DFT (r2SCAN) run on Be3Cs2S4 [Ibam] finished: electron effective mass = 0.49 mₑ
DFT (r2SCAN) run on PtSm2BaO5 [P4/mbm] finished: electron effective mass = 0.85 mₑ
r2SCAN+rVV10 run on ZnK3Br5 [I4/mcm] finished: electron effective mass = 0.41 mₑ
DFT (r2SCAN) run on Ag6BaF12 [R-3m] finished: electron effective mass = 1.80 mₑ